{"compound": "ZrWN", "space_group": "Imma", "method": "DFT (PBEsol)", "bulk modulus [GPa]": 254}
{"compound": "Tl2Rb3KI6", "space_group": "#5", "method": "DFT (PBEsol)", "bulk modulus [GPa]": 13}